SrMgBi (I4/mmm, no. 139) by r2SCAN meta-GGA → energy of formation -0.7 eV/atom
HfTaSi (Ima2) by HSE06 hybrid DFT (remark: doubtful: it includes the strain energy of another functional's geometry) → energy of formation -0.7 eV/atom
Pt2Mo-type MoNi₂ by PET-OMat-S (machine-learned potential) → energy of formation -0.1 eV/atom
MgZrCo₄ (F4̄3m, no. 216) by GGA-PBEsol → energy of formation -0.2 eV/atom
NiPtCu₆ (I4mm, no. 107), 1/1 superlattice by DFT-LDA (remark: doubtful: it includes the strain energy of another functional's geometry) → energy of formation 0.0 eV/atom
MoCoIr₂ (P4/mmm, no. 123) by r2SCAN meta-GGA → energy of formation -0.1 eV/atom
wolframite-type ScNbO4 (P2/c) by HSE06 hybrid DFT → energy of formation -3.3 eV/atom
Ti6NiPt (F4132), 2 + 2 superlattice by GGA-PBEsol → energy of formation -0.4 eV/atom
antiperovskite Sr₃SnO (Pm3̄m, no. 221) by r2SCAN meta-GGA → energy of formation -1.7 eV/atom
ScNiGa (Imma, no. 74) by SevenNet-l3i5 (machine-learned potential) → energy of formation -0.6 eV/atom
VCr₂ (I4/mmm, no. 139) by r2SCAN meta-GGA → energy of formation 0.1 eV/atom
VRh₃ (Pm3̄m, no. 221) by r²SCAN+rVV10 (remark: doubtful: it includes the strain energy of another functional's geometry) → energy of formation -0.4 eV/atom
Eu2Li2Te2HF (P21/m), 2 + 2 superlattice by r2SCAN meta-GGA → energy of formation -1.9 eV/atom
Ti₃Al (P6₃/mmc, no. 194) by r2SCAN meta-GGA → energy of formation -0.3 eV/atom; vs experiment: formation enthalpy = -23.5 kcal/mol, or -0.255 eV/atom (298 K)
Zr2PtCo3Si2Ge2 (Pmm2), 1 + 1 superlattice by SCAN (remark: doubtful: it includes the strain energy of another functional's geometry) → energy of formation -0.8 eV/atom
Ba₄PbP (P4/mmm, no. 123) by HSE06 hybrid DFT → energy of formation -0.8 eV/atom
MoRuCo (P6₃/mmc, no. 194) by r2SCAN meta-GGA → energy of formation 0.1 eV/atom
WMoRuRh (P4/mmm, no. 123), 2/2 superlattice by r2SCAN meta-GGA → energy of formation 0.0 eV/atom
Ag₂SnAsSe₄ (P1, no. 1) by r2SCAN meta-GGA → energy of formation -0.2 eV/atom
Au2InSn (P-6m2), 3 + 3 superlattice by HSE06 hybrid DFT → energy of formation -0.2 eV/atom
NbSiAs (P4/nmm) by SCAN (remark: doubtful: it includes the strain energy of another functional's geometry) → energy of formation -0.6 eV/atom
AuZn₂ (Fm3̄m, no. 225) by RPA@r²SCAN → energy of formation -0.1 eV/atom
RhAl₂ (Fm3̄m, no. 225) by GGA-PBEsol → energy of formation -0.6 eV/atom
Hf₂Zr₂C₃S (Cmmm, no. 65), 1/1 superlattice by HSE06 hybrid DFT (remark: doubtful: it includes the strain energy of another functional's geometry) → energy of formation -1.2 eV/atom